Computed values

According to HSE06 hybrid DFT, a near-interface O vacancy with added NH, for a-Al2O3 on a-InGaZnO4 (within non-crystalline InGaZnO4, 1.5 Å from interface no. 1) (remark: one site in one model) has a total spin moment in charge state 0 of 0.00 μ_B.

According to rev-vdW-DF2 on r2SCAN+rVV10 geometries, one Se atom on substrate-free graphene with a hexagonal six-vacancy cluster and N_C substitutions at its 6 rim sites (at its deepest site) (remark: the spin state depends on the k-mesh) has a total magnetic moment of 0.40 μ_B.

At the HSE06 hybrid DFT level, Co_W–V_S complex in free-standing monolayer 2H-WS2 (remark: may be a broken-symmetry spin state; such sites, shapes and spins missed their lab check) shows a spin magnetic moment per supercell, charge state +1 of 0.0 μ_B.

At the HSE06 hybrid DFT level, a V_O–2F complex near the a-SiO2/a-InGaZnO4 interface in model 2 (within non-crystalline SiO2, 1.7 Å from interface no. 1) (remark: one site in one model) shows a total spin moment in charge state 0 of 0.00 μ_B.

At the HSE06 hybrid DFT level, an O vacancy near the interface of amorphous HfO2 on amorphous In3GaZn2O8 (6.4 Å into the amorphous In3GaZn2O8 from interface 1, at a site bonded to 1 Ga + 2 In + 1 Zn) (remark: one site in one model) shows a total spin moment in charge state +1 of 1 μ_B, a minimum Ga-In distance across the vacancy (q = +1) of 3.25 Å and a largest Hirshfeld-projected spin on any one atom, an Ga atom, charge state +1 of 0.36 μ_B.

At the HSE06 hybrid DFT level, interstitial C at the interfaces of SiO2 with both polar surfaces of 4H-SiC (0.6 Å into the amorphous SiO2 from interface 2, the C face, (000-1), of 4H-SiC against SiO2, bonded to 1 C + 2 O at charge +2, bonded to 1 C + 1 H + 1 O + 1 Si at charge -2) (remark: one site in one model; the defect moves or rebonds away from this site) shows a total spin moment in charge state -2 of 0.00 μ_B, a shortest interatomic distance from the C atom to a bonded neighbour, H, charge state -2 of 1.103 Å and an IAO charge of the C atom, charge state -2 of -0.23 e.

According to HSE06 hybrid DFT, a single F atom adsorbed on a suspended 2H-MoTe2 monolayer (remark: such sites, shapes and spins missed their lab check) has a spin magnetic moment per supercell, charge state +1 of 0.0 μ_B, a minimum F–Te distance for defect charge +1 of 1.93 Å, a height of fluorine above the surface atomic plane of the 2D layer (charge state +1) of 1.52 Å, a F Bader charge, charge state +1 of -0.69 e, a spin magnetic moment per supercell, charge state 0 of 1 μ_B and a minimum F–Te distance for defect charge 0 of 2.05 Å.

At the r2SCAN+rVV10 level, one CH4 molecule on free-standing pristine graphene (at the vdW adsorption minimum) shows a total magnetic moment of 0.00 μ_B.

According to HSE06 hybrid DFT, oxygen-vacancy–hydrogen complex near the interface of an amorphous HfO2 film on amorphous InGaZn4O7 (within non-crystalline InGaZn4O7, 2.7 Å from interface no. 1) (remark: one site in one model) has a total spin moment in charge state +1 of 0.00 μ_B, a shortest interatomic distance from the H atom to a bonded neighbour, Zn, charge state +1 of 1.739 Å and an IAO charge of the H atom, charge state +1 of -0.58 e.

At the HSE06 hybrid DFT level, interstitial H near the interface of amorphous Al2O3 on amorphous In3GaZn2O8 (3.2 Å into the amorphous Al2O3 from interface 1, bonded to 1 O at charge +1, bonded to 3 Al at charge -1) (remark: one site in one model) shows a total spin moment in charge state -1 of 0.00 μ_B, a shortest interatomic distance from the H atom to a bonded neighbour, Al, charge state -1 of 1.81 Å and an IAO charge of the H atom, charge state -1 of -0.29 e.

According to HSE06 hybrid DFT, V_O + 2 F near the a-HfO2/a-InGaZnO4 interface (within non-crystalline InGaZnO4, 2.4 Å from interface no. 1) (remark: one site in one model) has a total spin moment in charge state 0 of 0.00 μ_B.

According to HSE06 hybrid DFT, an N vacancy near the interface of a Si3N4 layer on the polar faces of GaN (depth 3.9 Å in GaN, interface 1 = Ga-polar (0001) GaN meeting Si3N4, 4 Ga nearest neighbours) (remark: one site in one model) has a total spin moment in charge state +3 of 0.00 μ_B and a shortest distance between Ga atoms on opposite sides of the vacancy, charge state +3 of 3.83 Å.